Within DFT (PBEsol), F at the O position in wurtzite beryllium oxide [P6_3mc, no. 186] (in the q = +1 charge state) is found to have a distance from F to Be (the 3 nearest Be) of 1.80 Å, a stretching force constant between F and Be (the 3 nearest Be) of -0.7 eV/Å², a distance from F to Be (the 4th nearest Be) of 1.88 Å and a stretching force constant between F and Be (the 4th nearest Be) of -1.7 eV/Å².